amorphous In-Zn oxide (In:Zn = 5:1), O atom (bonded to 3 In; to 4 In without the defect; 2.77 Å from the defect) at an O vacancy (charge +2; the missing O was bonded to 4 In; nearest metals In at 2.4 Å, In at 2.4 Å, In at 2.6 Å, In at 2.7 Å and In at 3.6 Å)
functional: LAK on r2SCAN geometries
remark: such values missed their lab check; a learned potential made the glass
quadrupole coupling C_Q of ¹⁷O: -3.11 MHz